Task: estimate the DFT (r2SCAN) result for V2TiMoO8 (space group Cmm2).
Answer: mean density of states in a window of roughly ±0.4 eV centred on E$_F$ 0.337 states/eV per atom, near-E$_F$ spin polarization 94.08 % and highest spin moment of any atom 1.323 μB

Q: What does hybrid DFT (HSE06) give for the (110) facet of Pd$_2$NiAu (space group P4/mmm) (thickness t = 5.9 Å) (remark: doubtful: the cells may be in different spin or electronic states, so their differences needn't come from the stated change)?
A: The magnetic moment per atom is 0.44 μB/atom.

Task: estimate the HISS result for TiRu$_3$RhAl$_3$ (space group P4mm).
Answer: mean density of states in a window of roughly ±0.4 eV centred on E$_F$ 0.286 states/eV per atom

Q: What does DFT (r2SCAN) give for v$_{Se}^{0}$ (next to 1 Cd and 3 Zn) in CdZn$_3$S$_2$Se$_2$ (space group R3m) (32-atom host supercell)?
A: The mean outward relaxation of the nearest neighbours around the defect is -0.231 Å and the maximum atomic displacement in the host lattice is 0.926 Å.

Task: estimate the MACE-MPA-0 (machine-learned potential) result for PbSi$_4$O$_9$ (space group P$\bar{6}$c2).
Answer: ΔE$_f$ -2.69 eV/atom

Task: estimate the PET-OMat-S (machine-learned potential) result for Ta$_3$Ir$_3$RuAl (space group I4/mmm).
Answer: aggregate shear-wave velocity V$_S$ 2.400 km s⁻¹ and Debye characteristic temperature from elastic data 321.0 K

Q: What does DFT (r2SCAN) give for dicobalt germanide (Co$_2$Ge) (space group Pnma) (remark: doubtful)?
A: The volume per atom is 11.3 A^3/atom.

Q: What does DFT (PBEsol) give for CrCuAl2 (space group P4/mmm)?
A: The lattice parameter a is 3.923 Å and the unit-cell edge length c is 3.329 Å.

Task: estimate the DFT (r2SCAN) result for Cu$_{Ag}$ in 2H delafossite silver aluminium oxide (1/8 substitution).
Answer: substitution energy E$_{sub}$ -0.21 eV

Q: What does DFT (r2SCAN) give for the (100) facet of plutonium(III) oxyfluoride (PuOF) (space group P4/nmm) (thickness t = 5.9 Å)?
A: The magnetic moment per atom is 1.67 μB/atom.

Task: estimate the BEEF-vdW result for P substituting for Al (site 2 of 2) in SrAl4O7 (space group C2/c) (1 in 16) (remark: doubtful: it includes the strain energy of another functional's geometry).
Answer: substitution energy E$_{sub}$ 5.08 eV

Q: What does DFT (PBEsol) give for fergusonite terbium orthoniobate?
A: The magnetic moment per atom is 1.00 μB/atom.

Task: estimate the r2SCAN+SOC result for Ca$_{Pd}^{0}$ (site 2 of 2) in Ca$_5$Pd$_2$Ge (space group Fmmm) (32-atom host supercell).
Answer: mean density of states in a window of roughly ±0.4 eV centred on E$_F$ 0.555 states/eV per atom

Task: estimate the r2SCAN+D3(BJ) result for H$_{i}^{0}$ in vacancy-ordered double perovskite rubidium hexachlorozirconate (space group Fm$\bar{3}$m) (36-atom host supercell).
Answer: total spin moment m$_s$ of the cell 1 μB and highest spin moment of any atom 0.328 μB

Task: estimate the DFT (PBEsol) result for v$_{Co}^{0}$ (site 1 of 2) in Sc$_4$Co$_3$Ga (space group P4/mmm) (32-atom host supercell).
Answer: mean outward relaxation of the nearest neighbours around the defect -0.009 Å and maximum atomic displacement in the host lattice 0.110 Å

Task: estimate the HSE12s result for a (101) film of FePt4Pd (about 11 Å thick, with Au for the outermost Pt).
Answer: mean density of states in a window of roughly ±0.2 eV centred on E$_F$ 0.398 states/eV per atom, near-E$_F$ spin polarization -33.93 % and highest spin moment of any atom 3.828 μB

Q: What does GAM give for the (100) facet of BaCoSi (space group P4/nmm) (thickness t = 7.8 Å)?
A: The mean density of states in a window of roughly ±0.2 eV centred on E$_F$ is 0.782 states/eV per atom, the near-E$_F$ spin polarization is 22.93 % and the highest spin moment of any atom is 0.110 μB.

Q: What does DFT (r2SCAN) give for Pb$_{Cu}$ in BaLaCuS$_3$ (space group Pnma) (1/8 substitution)?
A: The lattice parameter a is 11.38 Å, the unit-cell edge length b is 4.305 Å, the unit-cell edge length c is 11.95 Å, the avg. dopant–NN distance (4 neighbors) is 2.709 Å and the relative change in volume per atom is 2.586 %.

Task: estimate the DFT (PBEsol) result for a B substitutional on Cu (site 1 of 2) in Cu$_{3}$AsSe$_{4}$ (space group I$\bar{4}$2m) (1 out of 12).
Answer: mean density of states in a window of roughly ±0.4 eV centred on E$_F$ 0.415 states/eV per atom

Task: estimate the DFT (PBEsol) result for Sr3Pt (space group P6322).
Answer: volume per atom 40.4 A^3/atom

Q: What does DFT (r2SCAN) give for the (110) facet of ScMnRh$_2$ (space group Fm$\bar{3}$m) (thickness t = 6.5 Å)?
A: The surface energy is 1.90 J/m2.

Task: estimate the hybrid DFT (HSE06) result for Ti$_{Zr}$ in zirconium pyrovanadate (ZrV$_2$O$_7$) (space group Pa$\bar{3}$) (1/4 substitution).
Answer: calculated largest gap near E$_F$ 3.772 eV and calculated HOMO-LUMO gap 3.772 eV
Experimentally, undoped ZrV2O7 (Pa-3) has an optical gap of 2.05 eV (ceramic, 298 K, UV-vis absorption).

Q: What does WC give for Y$_{Te}^{0}$ (next to 4 Sr and 2 Y) in Sr$_4$YTe$_5$ (space group I4/m) (30-atom host supercell)?
A: The mean density of states in a window of roughly ±0.4 eV centred on E$_F$ is 0.622 states/eV per atom.

Q: What does HSE03 give for the (010) facet of ScCoTiSi$_2$ (space group C2/m) (thickness t = 5.8 Å)?
A: The calculated band gap E$_g$ is 0.00 eV.

Task: estimate the hybrid DFT (HSE06) result for Si substituting for Mo (6-fold site) in Mo3B2 (space group P4/mbm) (1 in 18).
Answer: mean density of states in a window of roughly ±0.4 eV centred on E$_F$ 0.376 states/eV per atom

Task: estimate the r2SCAN+SOC result for ScZnGaAl (space group Pmmm).
Answer: mean density of states in a window of roughly ±0.4 eV centred on E$_F$ 0.293 states/eV per atom

Task: estimate the hybrid DFT (HSE06) result for a (101) film of Ta3WMn2 (about 12 Å thick ({310} on the underlying cubic axes), with Co for the outermost Mn) (remark: doubtful: a missing or small moment may come from starting with too little spin, or none).
Answer: work function 4.16 eV

Task: estimate the MACE-MPA-0 (machine-learned potential) result for Hf5NbRh4 (space group P4/mmm).
Answer: ΔE$_f$ -0.72 eV/atom

Task: estimate the r2SCAN+SOC result for Cu$_2$Sn (space group P4/nmm) (remark: doubtful).
Answer: mean density of states in a window of roughly ±0.4 eV centred on E$_F$ 0.305 states/eV per atom

Q: What does DFT (r2SCAN) give for Ge$_{Al}$ in NiAs-type aluminium arsenide (1/24 substitution)?
A: The substitution energy E$_{sub}$ is 1.36 eV.

Task: estimate the HISS result for the (100) facet of InAlAsSb (space group Pmmn) (thickness t = 12.5 Å) (remark: doubtful).
Answer: mean density of states in a window of roughly ±0.2 eV centred on E$_F$ 0.239 states/eV per atom

Task: estimate the DFT (r2SCAN) result for v$_{Cu}^{0}$ (next to 8 Cu and 4 Ni) in RhNiCu$_6$ (space group P4/mmm) (32-atom host supercell).
Answer: mean outward relaxation of the nearest neighbours around the defect -0.026 Å and maximum atomic displacement in the host lattice 0.040 Å